Compound; Space group; Method; Result
LiPuO3; Pnma; DFT (r2SCAN); "electron effective mass along b 1.7 mₑ; me*[001] 2.6 mₑ; me* along a 3.2 mₑ"
HoNiSb₂; P4/nmm; DFT (r2SCAN); volume 21.9 Å^3/atom
MgTiPd14; P4/mmm; DFT (r2SCAN); "imaginary part of the interband dielectric function at 0.5 eV 91; imaginary part of the interband dielectric function at 0.75 eV 64; imaginary part of the interband dielectric function at 1 eV 55; imaginary part of the interband dielectric function at 1.25 eV 40; imaginary part of the interband dielectric function at 1.5 eV 38; imaginary part of the interband dielectric function at 2 eV 26"
Cs3NbTeS3; R3m; r2SCAN+rVV10; volume 38.4 Å^3/atom
YScAs2; P4/mmm; DFT (r2SCAN); volume 22.8 Å^3/atom
Sr3SnS4; Pmm2; r2SCAN+rVV10 shifted to the HSE06 gap; "refractive index for 589 nm light polarised parallel to the a-axis 2.95; refractive index n along [010] at λ = 589 nm 2.61; refractive index for 589 nm light polarised parallel to the c-axis 2.73"
Ti₃TaIn₂; P4/mmm; DFT (r2SCAN); "minimum titanium–tantalum bond distance d_min 2.79 Å; minimum titanium–indium bond distance d_min 2.93 Å"
TlCr(SeO₄)₂; P3̄; DFT (r2SCAN); "mean Bader atomic volume of thallium 30.9 Å3; mean Bader atomic volume of chromium 7.6 Å3; mean Bader atomic volume of selenium 8.3 Å3; mean Bader atomic volume of oxygen 15.3 Å3"